First-principles data

Task: estimate the r²SCAN+D3(BJ) result for La4TeSe3At4 in Cm, no. 8.
Answer: mean bond length at the La site for 4-fold coordination 3.017 Å

Task: estimate the r²SCAN+D3(BJ) result for La3YTeSe3At4 in Cm, no. 8.
Answer: mean bond length at the La site for 4-fold coordination 3.012 Å and mean bond length at the Y site for 4-fold coordination 2.929 Å